First-principles data

RuCp2 adsorbed on Ru(0001) precovered with 10.1 O per nm², simulation cell of 1.59 nm² in the surface plane by rev-vdW-DF2 (remark: this method missed its lab check on clean surfaces; includes a transfer of charge that depends on the cell, and is probably overstated; it binds differently on the clean surface) => ΔΔE_ads vs. clean surface (positive = weaker binding) 0.29 eV
NH2 adsorbed on Mo(110) precovered with 2.3 (Cp) per nm², 1.75 nm² cell by RPBE//rev-vdW-DF2 (remark: the same calculation in rev-vdW-DF2 missed its lab check on clean surfaces; the clean surface's cell may differ in width) => ΔΔE_ads vs. clean surface (positive = weaker binding) 0.29 eV